{"formula": "Sc2TaNbSe6", "sg": "R3", "case": "+1% (0001) biaxial strain", "xc": "DFT-PBE", "lattice parameter a [Å]": 6.384, "c-axis length [Å]": 19.43, "ρ_calc [g/cm^3]": 6.086, "mean NN distance [Å]": 2.661, "distance from tantalum to the closest atom in its first coordination shell [Å]": 2.651, "longest Ta bond length in the first coordination shell [Å]": 2.652}
{"formula": "Nb2WMoS8", "sg": "P3m1", "case": "+3% (0001) biaxial strain", "xc": "r2SCAN+D3(BJ)", "out-of-plane strain normal to (0001) [%]": -0.879}
{"formula": "ordered Si0.5Ge0.5", "sg": "P63/mmc", "xc": "DFT (r2SCAN)", "ΔH_f [eV/atom]": 0.47}
{"formula": "CaFeSi2O6", "sg": "C2/c", "xc": "RPBE", "maximum spin magnetic moment on a single atom [μB]": 3.579}